Calculated properties

[HSE06] c-boron nitride, nitrogen vacancy defect paired with boron-site silicon, charge 0, spin 1, about C3v symmetry, nucleus: B with 4 N at 1.55 to 1.57 Å, 4.22 Å from the atom with the most spin, mean of 6 alike (remark: in a test radical the isotropic part was over 25% off the all-electron value): boron-11 hyperfine tensor eigenvalue closest to zero = 4.95 MHz, intermediate-magnitude principal value of A(¹¹B) = 5.15 MHz, boron-11 HFC principal value (largest in magnitude) = 8.10 MHz, core contribution to A_iso(¹¹B) = -0.72 MHz